Calculated properties

amorphous In-Ga-Zn oxide (In:Ga:Zn = 1:3:2), O atom (of those within 4 Å) whose 1s level changes most at an O vacancy (charge +2) by r²SCAN with a full core hole (remark: such values missed their lab check; a learned potential made the glass; some sites include a lasting rearrangement of the glass) -> O K-edge XAS center-of-mass shift vs. the same atom with no defect (avg. of 33 sites) -0.11 eV, shift in the center of gravity of the O K-edge absorption spectrum relative to the same atom in the defect-free structure, lowest value among 33 sites -0.66 eV, O K-edge absorption centroid shift relative to the same atom without the defect, maximum over 33 sites 0.44 eV, 1σ dispersion of the change in X-ray absorption centroid position at the oxygen K edge over 33 sites 0.25 eV
amorphous In-Ga oxide (In:Ga = 1:1), O atom (of those within 4 Å) whose 1s level changes most at an O vacancy (charge 0) by LAK with a full core hole on r²SCAN geometries (remark: such values missed their lab check; a learned potential made the glass; some sites may ionize in a larger cell; some sites aren't minima in HSE06; some sites include a lasting rearrangement of the glass) -> 3-site average of the K-edge NEXAFS centroid shift for O bonded to 2 In and 2 Ga, with respect to the same atom in the defect-free cell -0.36 eV, mean change in the first moment of the O K-edge absorption spectrum of each atom on introducing the defect, over the 3 O atoms bonded to 3 In 0.17 eV, 3-site average of the K-edge NEXAFS centroid shift for O bonded to 3 In and 1 Ga, with respect to the same atom in the defect-free cell -0.16 eV, 5-site average of the K-edge NEXAFS centroid shift for O bonded to 1 In and 2 Ga, with respect to the same atom in the defect-free cell 0.06 eV